Computed values

methylated amorphous SiO2 (a model of SiOCH), with 2.8 Si-CH3 and 1.4 OH per nm², reaction O-H* + RuO4 → O-RuO3(OH)*, 1.45 nm² cell by ωB97M-V//r²SCAN+rVV10 (remark: not checked against measurements; its electronic state is in doubt; one patch of a glass that a learned potential made; the slab may have a lower form) => reaction energy to the adsorbed products, relative to the separated reactants 0.70 eV
the reaction SiF2I* → SiF2* + I* on Si-terminated tetragonal WSi2(112) by rev-vdW-DF2 (remark: not checked against measurements) => reaction energy E$_{rxn}$, non-interacting separate adsorbates -0.38 eV
reaction BN(C(CH3)(NCH(CH3)2))(CH(CH3)2)* → iPr-amd* + B* on Cu(111), iPr-amd: N,N'-diisopropylacetamidinate by optB88-vdW//rev-vdW-DF2 (remark: not checked against measurements) => reaction energy E$_{rxn}$, non-interacting separate adsorbates 2.04 eV
the reaction CHNC(CH3)NC* → CNC(CH3)NC* + H* on Ni(111) by optB88-vdW//rev-vdW-DF2 (remark: not checked against measurements) => reaction energy E$_{rxn}$, non-interacting separate adsorbates -0.70 eV
amorphous TiO$_{2}$ with 4.1 OH/nm², reaction [C6H5N]H* + Ru(EtCp)2 → [C6H5N]Ru(EtCp)* + EtCpH (Ru(EtCp)2 = bis(ethylcyclopentadienyl)ruthenium) at a full inhibitor layer of aniline (bound by aniline + OH* → C6H6N* + H2O; 2.7 per nm²), less one molecule per cell,, 1.46 nm² supercell by optB88-vdW//r²SCAN+rVV10 (remark: not checked against measurements; one patch of a glass that a learned potential made) => reaction energy to the adsorbed products, relative to the separated reactants -0.03 eV
hydrogenated amorphous silicon, with 10% H (modelled as H12Si108), reaction Si-Si + NH3 → Si-NH2 + H-Si of one molecule with one Si-Si bond, at one 2.33 Å bond picked as typical, with the attacked Si bonded to 4 Si, and the leaving Si to 4 Si at angles of 98°, 99° and 102° to the bond by rev-vdW-DF2 on r²SCAN+rVV10 geometries (remark: the same calculation in r2SCAN+rVV10 missed its lab check on reaction energies; a learned potential made the glass; other bonds change too; some cells of the glass have a lower form) => ΔE$_{rxn}$ (vs. free molecule + empty glass, negative = favourable) 1.35 eV
reaction NH2* + NH* → NH3* + N* on N/Ti-terminated TiN(100) by r²SCAN+rVV10//rev-vdW-DF2 (remark: not checked against measurements) => reaction energy E$_{rxn}$, non-interacting separate adsorbates 0.97 eV
organosilicate glass (SiCOH) with CH2 as a quarter of its bridges (modelled as Si32C16O48H32), reaction Si-C + HF → Si-F + H-C of one molecule with one Si-C bond, lowest found in a search over such bonds by PBE0-D3(BJ) on r²SCAN+rVV10 geometries (remark: the same calculation in r2SCAN+rVV10 missed its lab check on reaction energies; the glass is a bond-switching model) => ΔE$_{rxn}$ (vs. free molecule + empty glass, negative = favourable) -1.61 eV